| formula | symmetry | system | measured | functional | remark | result |
|---|---|---|---|---|---|---|
| La2Ni4GeP3 | Cmm2 | As on the P site (As_P) (site 3 of 3), 1 out of 9 | - | MACE-MPA-0 (machine-learned potential) | - | substitution energy 0.47 eV |
| 4H-ZnS | P63mc | - | band gap 3.85 eV (4H) | B3PW91 | - | theoretical widest gap near the Fermi level 3.719 eV; theoretical gap between filled and empty levels 3.719 eV |
| Sb2STe2 | - | neutral missing S atom (v_S) (6-fold site) in a sheet, simulation box of 40 atoms | - | r²SCAN | doubtful: the cells may differ in a second way, such as a distortion that only some of them made, so their differences needn't come from the stated change | electron affinity 4.45 eV |
| HfNi2Cu | I4/mmm | (100) surface, 7.5 Å film | - | mBEEF | - | theoretical band gap 0.00 eV |